[r2SCAN meta-GGA] bixbyite In2O3 (Ia-3), Te on O's site, net spin 1 μB at charge +3 and 0 μB at charge +2, in a metastable form at charge +3 (remark: it has rearranged away from the named sites; one charge is never the lowest (negative U); from an extrapolated curve; such barriers missed their lab check, and real ones can be far lower): Marcus capture barrier (electron capture at charge +3) = 0.13 eV
[HSE06 hybrid DFT] β-Si3N4 (P63/m), B on Si's site next to O on N's site, on the N site with 3 Si neighbours at a mean 1.73 Å, net spin 0 μB at charge 0 and 1 μB at charge -1 (remark: one charge is never the lowest (negative U); from an extrapolated curve; such barriers missed their lab check, and real ones can be far lower): Marcus capture barrier (electron capture at charge 0) = 0.21 eV